Computed values

Nb2B3 (Cmcm) / r2SCAN + spin-orbit coupling + Boltzmann transport (remark: the same calculation in r2SCAN missed its lab check) / phonon-limited resistivity at 373 K (along a): 16.5 μΩ cm / phonon-limited resistivity at 373 K (along b): 22.9 μΩ cm / phonon-limited resistivity at 373 K (along c): 12.3 μΩ cm / phonon-limited resistivity at 373 K (averaged over directions): 16.2 μΩ cm
NiAs-type CuSn (P63/mmc) / RPBE + Boltzmann transport (remark: the same calculation in r2SCAN missed its lab check) / phonon-limited resistivity at 373 K (along a): 8.15 μΩ cm / phonon-limited resistivity at 373 K (along c): 11.1 μΩ cm / phonon-limited resistivity at 373 K (averaged over directions): 8.94 μΩ cm
CrB-type CaSi / RPBE + Boltzmann transport (remark: the same calculation in r2SCAN missed its lab check) / phonon-limited resistivity at 373 K (along a): 51.8 μΩ cm / phonon-limited resistivity at 373 K (along b): 83.5 μΩ cm / phonon-limited resistivity at 373 K (along c): 31.1 μΩ cm / phonon-limited resistivity at 373 K (averaged over directions): 47.3 μΩ cm
LuOs2 (P63/mmc) / RPBE + Boltzmann transport (remark: the same calculation in r2SCAN missed its lab check; the mean free path is too short for Boltzmann transport to be reliable) / phonon-limited resistivity at 373 K (along a): 144 μΩ cm / phonon-limited resistivity at 373 K (along c): 57.4 μΩ cm / phonon-limited resistivity at 373 K (averaged over directions): 96.0 μΩ cm
hexagonal WC (P-6m2) / r2SCAN + spin-orbit coupling + Boltzmann transport (remark: the same calculation in r2SCAN missed its lab check) / phonon-limited resistivity at 373 K (along a): 22.7 μΩ cm / phonon-limited resistivity at 373 K (along c): 20.7 μΩ cm / phonon-limited resistivity at 373 K (averaged over directions): 22.0 μΩ cm
NbRh3 (P63/mmc) / r2SCAN + Boltzmann transport (remark: this method missed its lab check) / phonon-limited resistivity at 373 K (along a): 14.4 μΩ cm / phonon-limited resistivity at 373 K (along c): 13.2 μΩ cm / phonon-limited resistivity at 373 K (averaged over directions): 13.9 μΩ cm
D022 TaPd3 / r2SCAN + spin-orbit coupling + Boltzmann transport (remark: the same calculation in r2SCAN missed its lab check) / phonon-limited resistivity at 373 K (along a): 11.9 μΩ cm / phonon-limited resistivity at 373 K (along c): 17.2 μΩ cm / phonon-limited resistivity at 373 K (averaged over directions): 13.2 μΩ cm
Ru2Al3 (I4/mmm) / RPBE + Boltzmann transport (remark: the same calculation in r2SCAN missed its lab check) / phonon-limited resistivity at 373 K (along a): 9.43 μΩ cm / phonon-limited resistivity at 373 K (along c): 32.8 μΩ cm / phonon-limited resistivity at 373 K (averaged over directions): 12.4 μΩ cm
Pt2CuIn (P4/mmm) / PBEsol + Boltzmann transport (remark: the same calculation in r2SCAN missed its lab check) / phonon-limited resistivity at 373 K (along a): 11.2 μΩ cm / phonon-limited resistivity at 373 K (along c): 6.84 μΩ cm / phonon-limited resistivity at 373 K (averaged over directions): 9.26 μΩ cm
Sm-type Li / RPBE + Boltzmann transport / phonon-limited resistivity at 373 K (along a): 12.5 μΩ cm / phonon-limited resistivity at 373 K (along c): 11.8 μΩ cm / phonon-limited resistivity at 373 K (averaged over directions): 12.2 μΩ cm
Ni5Al3 (Cmmm), in the setting with a < b / RPBE + Boltzmann transport (remark: the same calculation in r2SCAN missed its lab check) / phonon-limited resistivity at 373 K (along a): 17.3 μΩ cm / phonon-limited resistivity at 373 K (along b): 26.4 μΩ cm / phonon-limited resistivity at 373 K (along c): 16.6 μΩ cm / phonon-limited resistivity at 373 K (averaged over directions): 19.2 μΩ cm
L10 PtZn (P4/mmm) / r2SCAN + spin-orbit coupling + Boltzmann transport (remark: the same calculation in r2SCAN missed its lab check) / phonon-limited resistivity at 373 K (along a): 5.15 μΩ cm / phonon-limited resistivity at 373 K (along c): 3.63 μΩ cm / phonon-limited resistivity at 373 K (averaged over directions): 4.52 μΩ cm
Ti2InC MAX phase / RPBE + Boltzmann transport (remark: the same calculation in r2SCAN missed its lab check) / phonon-limited resistivity at 373 K (along a): 12.4 μΩ cm / phonon-limited resistivity at 373 K (along c): 61.2 μΩ cm / phonon-limited resistivity at 373 K (averaged over directions): 16.9 μΩ cm
ScRu2 (P63/mmc) / r2SCAN + spin-orbit coupling + Boltzmann transport (remark: the same calculation in r2SCAN missed its lab check; the mean free path is too short for Boltzmann transport to be reliable) / phonon-limited resistivity at 373 K (along a): 110 μΩ cm / phonon-limited resistivity at 373 K (along c): 63.2 μΩ cm / phonon-limited resistivity at 373 K (averaged over directions): 88.1 μΩ cm
LaOs2Si2 (I4/mmm) / RPBE + Boltzmann transport (remark: the same calculation in r2SCAN missed its lab check) / phonon-limited resistivity at 373 K (along a): 34.9 μΩ cm / phonon-limited resistivity at 373 K (along c): 15.9 μΩ cm / phonon-limited resistivity at 373 K (averaged over directions): 25.0 μΩ cm
ZrGa2-type Al2Ti, in the setting with a < b / PBEsol + Boltzmann transport (remark: the same calculation in r2SCAN missed its lab check) / phonon-limited resistivity at 373 K (along a): 17.9 μΩ cm / phonon-limited resistivity at 373 K (along b): 25.4 μΩ cm / phonon-limited resistivity at 373 K (along c): 31.5 μΩ cm / phonon-limited resistivity at 373 K (averaged over directions): 23.6 μΩ cm
C54-TiSi2, a < b < c axis setting / RPBE + Boltzmann transport (remark: the same calculation in r2SCAN missed its lab check) / phonon-limited resistivity at 373 K (along a): 14.9 μΩ cm / phonon-limited resistivity at 373 K (along b): 16.7 μΩ cm / phonon-limited resistivity at 373 K (along c): 17.0 μΩ cm / phonon-limited resistivity at 373 K (averaged over directions): 16.2 μΩ cm
gamma-TiCu / RPBE + Boltzmann transport (remark: the same calculation in r2SCAN missed its lab check) / phonon-limited resistivity at 373 K (along a): 22.2 μΩ cm / phonon-limited resistivity at 373 K (along c): 31.1 μΩ cm / phonon-limited resistivity at 373 K (averaged over directions): 24.5 μΩ cm
Ta3B2 (P4/mbm) / r2SCAN + Boltzmann transport (remark: this method missed its lab check) / phonon-limited resistivity at 373 K (along a): 14.7 μΩ cm / phonon-limited resistivity at 373 K (along c): 8.66 μΩ cm / phonon-limited resistivity at 373 K (averaged over directions): 11.9 μΩ cm
B19 MoRh (Pmma) / r2SCAN + spin-orbit coupling + Boltzmann transport (remark: the same calculation in r2SCAN missed its lab check; the phonons aren't converged; the lattice has imaginary phonons at 295 K in one or more functionals) / phonon-limited resistivity at 373 K (along a): 19.4 μΩ cm / phonon-limited resistivity at 373 K (along b): 15.4 μΩ cm / phonon-limited resistivity at 373 K (along c): 17.1 μΩ cm / phonon-limited resistivity at 373 K (averaged over directions): 17.1 μΩ cm
Cu2As (P4/nmm) / RPBE + Boltzmann transport (remark: the same calculation in r2SCAN missed its lab check) / phonon-limited resistivity at 373 K (along a): 20.4 μΩ cm / phonon-limited resistivity at 373 K (along c): 25.5 μΩ cm / phonon-limited resistivity at 373 K (averaged over directions): 21.8 μΩ cm
gamma2′-AuCd / r2SCAN + spin-orbit coupling + Boltzmann transport (remark: the same calculation in r2SCAN missed its lab check) / phonon-limited resistivity at 373 K (along a): 10.6 μΩ cm / phonon-limited resistivity at 373 K (along b): 13.1 μΩ cm / phonon-limited resistivity at 373 K (along c): 12.9 μΩ cm / phonon-limited resistivity at 373 K (averaged over directions): 12.1 μΩ cm
Cu2Al3 (P-3m1) / PBEsol + Boltzmann transport (remark: the same calculation in r2SCAN missed its lab check) / phonon-limited resistivity at 373 K (along a): 8.83 μΩ cm / phonon-limited resistivity at 373 K (along c): 11.0 μΩ cm / phonon-limited resistivity at 373 K (averaged over directions): 9.45 μΩ cm
CuAuSn (I4/mmm) / r2SCAN + spin-orbit coupling + Boltzmann transport (remark: the same calculation in r2SCAN missed its lab check) / phonon-limited resistivity at 373 K (along a): 12.7 μΩ cm / phonon-limited resistivity at 373 K (along c): 22.7 μΩ cm / phonon-limited resistivity at 373 K (averaged over directions): 14.9 μΩ cm
YPd2Si2 (I4/mmm) / r2SCAN + Boltzmann transport (remark: this method missed its lab check) / phonon-limited resistivity at 373 K (along a): 26.9 μΩ cm / phonon-limited resistivity at 373 K (along c): 11.2 μΩ cm / phonon-limited resistivity at 373 K (averaged over directions): 18.3 μΩ cm
L10 PtCd / PBEsol + Boltzmann transport (remark: the same calculation in r2SCAN missed its lab check) / phonon-limited resistivity at 373 K (along a): 5.45 μΩ cm / phonon-limited resistivity at 373 K (along c): 3.21 μΩ cm / phonon-limited resistivity at 373 K (averaged over directions): 4.42 μΩ cm
Ta3Be2 (P4/mbm) / PBEsol + Boltzmann transport (remark: the same calculation in r2SCAN missed its lab check; the phonons aren't converged; the mean free path is too short for Boltzmann transport to be reliable) / phonon-limited resistivity at 373 K (along a): 52.1 μΩ cm / phonon-limited resistivity at 373 K (along c): 29.6 μΩ cm / phonon-limited resistivity at 373 K (averaged over directions): 41.5 μΩ cm
TaB (Cmcm) / PBEsol + Boltzmann transport (remark: the same calculation in r2SCAN missed its lab check) / phonon-limited resistivity at 373 K (along a): 14.7 μΩ cm / phonon-limited resistivity at 373 K (along b): 10.3 μΩ cm / phonon-limited resistivity at 373 K (along c): 9.89 μΩ cm / phonon-limited resistivity at 373 K (averaged over directions): 11.3 μΩ cm